First-principles data

With DFT (r2SCAN), we obtain for MnRb2S2 in No. 72 (remark: not the ground state) a max. atomic spin moment m_s of 4.220 μB. With r²SCAN+D3(BJ), we obtain for a two-dimensional structure of BiTe3V (constrained to the BiSbTe3 lattice) a max. atomic spin moment m_s of 2.281 μB. Calculations on Li2MnO8V3 in No. 186 (+4.5% shear deformation between [1-100] and [0001]) with SCAN yield a max. atomic spin moment m_s of 4.155 μB. With DFT (LDA), we obtain for FeAl2F9 in P-3m1 (+1% biaxial strain in the (0001) plane) a max. atomic spin moment m_s of 4.313 μB. With PBE+U, we obtain for K2CoSi2O6 in C2221 a max. atomic spin moment m_s of 2.700 μB. With DFT (r2SCAN), we obtain for lithium hexafluoromanganate(IV) in No. 164 a max. atomic spin moment m_s of 2.850 μB. With DFT-PBE, we obtain for CuLiMn4S8 in No. 216 (constrained to the LiCuTi4S8 lattice) a max. atomic spin moment m_s of 2.943 μB. Calculations on SrYCoO4 in Cmcm (Amm2 order with 78% unlike pairs) with DFT (r2SCAN) yield a max. atomic spin moment m_s of 0.000 μB. Calculations on FeO6Sn2Ta in No. 123 with hybrid DFT (HSE06) (remark: not the ground state) yield a max. atomic spin moment m_s of 4.259 μB. Calculations on cubic perovskite SrCoO3 in Pm-3m with hybrid DFT (HSE06) yield a max. atomic spin moment m_s of 3.033 μB. In the lab, SrCoO3 (Pm-3m) shows an ordered moment of 2.1 μB (cubic perovskite, polycrystal, for Co, electrochemical synthesis). With DFT-PBE, we obtain for La2MnPbZn4 in No. 63 a max. atomic spin moment m_s of 3.730 μB. Calculations on Ba2LuMn3O7 in Pmmm with PBE+U yield a max. atomic spin moment m_s of 4.320 μB. With DFT (r2SCAN), we obtain for ZrMn9O15 in Cm a max. atomic spin moment m_s of 4.560 μB. Calculations on BrClFe in No. 129 with SCAN yield a max. atomic spin moment m_s of 3.620 μB. Calculations on Mo2NbO10V in No. 99 with optB88-vdW yield a max. atomic spin moment m_s of 0.498 μB. With PBE+U, we obtain for F2O3VW in No. 63 a max. atomic spin moment m_s of 2.670 μB. With DFT (LDA), we obtain for CoCu2 in No. 225 a max. atomic spin moment m_s of 1.223 μB. With vdW-DF-cx, we obtain for Bi2CoFeO6 in No. 146 a max. atomic spin moment m_s of 3.665 μB. With hybrid DFT (HSE06), we obtain for GdGaO3 in R-3c a max. atomic spin moment m_s of 6.852 μB. With DFT-PBEsol, we obtain for Bi2GdY in No. 166 a max. atomic spin moment m_s of 6.936 μB. Calculations on Eu2Se3Zn in No. 139 with DFT (r2SCAN) yield a max. atomic spin moment m_s of 6.429 μB. Calculations on Ni15Si4V in No. 123 with DFT-PBE yield a max. atomic spin moment m_s of 0.000 μB. Calculations on spinel cadmium chromium selenide with hybrid DFT (HSE06) yield a max. atomic spin moment m_s of 3.248 μB. Calculations on vanadium monosulfide in No. 63 (constrained to the VSe lattice) with PBE+D3(BJ)-ATM yield a max. atomic spin moment m_s of 2.127 μB. Calculations on CoF7Na2V in No. 12 with DFT (r2SCAN) yield a max. atomic spin moment m_s of 2.770 μB. Calculations on Bi2FeO6Sc in No. 146 (+2.4% biaxial strain parallel to (0001)) with DFT-PBEsol yield a max. atomic spin moment m_s of 3.936 μB, an E(ε) − E(0) of 12.49 meV atom⁻¹ and a ⟨σ_∥⟩ (tension positive) of 6.537 GPa. Calculations on MnNiO4Tl in No. 74 with DFT (r2SCAN) yield a max. atomic spin moment m_s of 3.690 μB. With DFT-PBE, we obtain for Cr3Ga2Nb3 in No. 25 (remark: doubtful) a max. atomic spin moment m_s of 0.761 μB. With hybrid DFT (HSE06), we obtain for CuH12N2O6Sn in No. 2 (-1.5% biaxial strain parallel to (100)) a max. atomic spin moment m_s of 0.710 μB. Calculations on brannerite-type manganese metavanadate (-1% biaxial strain parallel to (010)) with DFT-PBEsol yield a max. atomic spin moment m_s of 4.110 μB, an E(ε) − E(0) of 1.190 meV atom⁻¹ and a ⟨σ_∥⟩ (tension positive) of -1.541 GPa. Calculations on MnS2Zn in No. 8 with hybrid DFT (HSE06) yield a max. atomic spin moment m_s of 4.204 μB. Calculations on Ba5V4AgO15 in R-3m with DFT (r2SCAN) yield a max. atomic spin moment m_s of 0.550 μB.